Computed values

CrFeV$_2$ (No. 225), +4.5% shear strain between [110] and [001]; PET-OMAD-S (machine-learned potential); energy relative to the unstrained cell 5.552 meV/atom; shear stress 3.442 GPa
AgH2OCl (Pmma), +2% biaxial strain in the (001) plane, other dimensions held; PET-MAD-S 1.6 (machine-learned potential); energy relative to the unstrained cell 2.266 meV/atom; mean in-plane stress, positive in tension 1.228 GPa
ordered WSe$_{1.25}$S$_{0.75}$ (No. 8), -1.5% uniaxial strain along [010]; rev-vdW-DF2; energy relative to the unstrained cell 2.943 meV/atom; uniaxial stress, positive in tension -3.170 GPa
AuCl$_3$ (gold(III) chloride) (No. 14), +2% biaxial strain in the (001) plane; rev-vdW-DF2; energy relative to the unstrained cell 0.509 meV/atom; mean in-plane stress, positive in tension 0.244 GPa
ordered InAs$_{0.875}$Sb$_{0.125}$ (No. 146), -3% uniaxial strain along [11-20]; SevenNet-0 (machine-learned potential); energy relative to the unstrained cell 2.990 meV/atom; uniaxial stress, positive in tension -1.137 GPa
ω-titanium, +1% uniaxial strain along [0001]; PET-OMat-S (machine-learned potential); energy relative to the unstrained cell 1.434 meV/atom; uniaxial stress, positive in tension 2.634 GPa
HgZnSe2 (Cm), -0.75% uniaxial strain along [11-20]; PET-MAD-S 1.6 (machine-learned potential); energy relative to the unstrained cell 0.226 meV/atom; uniaxial stress, positive in tension -0.369 GPa
GeSi$_8$Sn$_3$ (No. 8), -1.5% uniaxial strain along [001]; PET-OMat-S (machine-learned potential); energy relative to the unstrained cell 1.419 meV/atom; uniaxial stress, positive in tension -1.170 GPa
Pd$_3$Sc$_2$Y (No. 123), +1.6% biaxial strain in the (001) plane, other dimensions held; GGA-PBEsol (remark: doubtful); energy relative to the unstrained cell 7.264 meV/atom
MgPb$_3$Se$_6$Sn$_2$ (No. 156), -1% uniaxial strain along [11-20]; GGA-PBEsol; energy relative to the unstrained cell 0.501 meV/atom; uniaxial stress, positive in tension -0.596 GPa
C$_2$SiZr (No. 156), -0.75% biaxial strain in the (0001) plane; GGA-PBEsol; energy relative to the unstrained cell 1.497 meV/atom; mean in-plane stress, positive in tension -2.206 GPa
stannite CdCu$_2$GeTe$_4$, +4.5% shear strain between [110] and [001]; N12; energy relative to the unstrained cell 5.056 meV/atom; shear stress 1.292 GPa